compound; symmetry; functional; D(E) averaged from about 0.2 eV below to about 0.2 eV above E_F [states/eV per atom]; polycrystalline shear modulus in the Voigt-Reuss-Hill approximation [GPa]; Hill Young's modulus E_H [GPa]; elastic stiffness constant C11 [GPa]; elastic stiffness constant C12 [GPa]; elastic stiffness constant C44 [GPa]
cubic Sc4Al3Ru; Im-3m; GGA-PBEsol; 0.603; 59.01; 148.0; 136.2; 82.38; 99.02